alpha-Al2O3 (R-3c, no. 167), Ru_Al defect, charge -2, spin 1/2, about C1 symmetry, nucleus: Al with 6 O at 1.75 to 2.02 Å, 3.53 Å from the atom with the most spin / HSE (remark: this charge is never the stable one; the isotropic part lacks core polarization) / isotropic ²⁷Al hyperfine coupling a: 4.56 MHz / axial ²⁷Al hyperfine coupling b (A∥ = a + 2b): 0.66 MHz
AlN, N_i–Ga_Al complex, charge +1, spin 1, about Cs symmetry, nucleus: Al with 4 N at 1.84 to 1.88 Å, 2.62 Å from the atom with the most spin, mean of 2 alike / DD-PBE0 on HSE06 geometries (remark: the isotropic part lacks core polarization) / isotropic ²⁷Al hyperfine coupling a: 22.9 MHz / axial ²⁷Al hyperfine coupling b (A∥ = a + 2b): 4.50 MHz